Simulation summary

- a free-standing (111) film of 6 cation layers cut from polar orthorhombic (Pca21) ZrO2, polar axis c, 1×2 cell, with 2 × (OH⁻ added on the positive face and H⁺ added on the negative face), doped with 2 La for Zr and 1 O vacancy per 92 Å² cell, dopants in the outermost cation layer at the polarization's negative face: r2SCAN+rVV10 (remark: not checked against measurements; includes a lasting rearrangement of the host) average effective coordination number of La 6.55, average length of the bonds formed by lanthanum 2.442 Å, mean La Bader charge 2.19 e, shortest La–La distance 3.73 Å, shortest La–vacancy distance d(La–V_O) 3.41 Å, average change in host bond vectors far from the dopant sites 0.00 Å
- unsupported 6-cation-layer (010) slab cleaved from ferroelectric o-Hf$_{0.5}$Zr$_{0.5}$O$_2$ (Pca21), polar axis c, Hf and Zr in alternate planes, 2×1 cell, bare, doped with 2 La for Hf and 1 O vacancy per 53 Å² cell, dopants in the second cation layer: r2SCAN+rVV10 (remark: not checked against measurements; includes a move of the O vacancy to the surface) average effective coordination number of La 7.25, average length of the bonds formed by lanthanum 2.455 Å, mean La Bader charge 2.16 e, shortest La–La distance 3.83 Å, shortest La–vacancy distance d(La–V_O) 4.05 Å, average change in host bond vectors far from the dopant sites 0.15 Å
- a free-standing (100) film of 6 cation layers cut from polar orthorhombic (Pca21) HfO2, polar axis c, 1×2 cell, bare, doped with 1 La for Hf and 1 F for O per 51 Å² cell, dopants in the middle layers: r2SCAN+rVV10 (remark: not checked against measurements) average effective coordination number of La 6.8, average length of the bonds formed by lanthanum 2.378 Å, mean La Bader charge 2.17 e, average number of cations bonded to F 3, average length of the bonds formed by fluorine 2.270 Å, mean F Bader charge -0.79 e